Calculated properties

WMn₃Co₄P₄ (Pm), +2.25% biaxial strain in the (100) plane, other dimensions held; DFT-PBEsol; magnetic moment: 0.9 Bohr magnetons per atom
Lu₂Mn₁₇C₃ (R-3m); DFT-PBE; magnetic moment: 0.2 Bohr magnetons per atom